Computed values

1. Li3Pm2S6Y (space group C2/m, no. 12): DFT-HSE06 (remark: 4f levels left out) theoretical band gap 2.7 eV
2. CrSe6Y3 (space group Pnnm, no. 58): DFT-HSE06 theoretical band gap 0.9 eV
3. Cu5Ni6Si (space group Cmmm, no. 65): DFT-r2SCAN theoretical band gap 0.0 eV
4. ordered SrTe0.5Se0.5 (space group R-3m, no. 166): DFT-HSE06 theoretical band gap 2.5 eV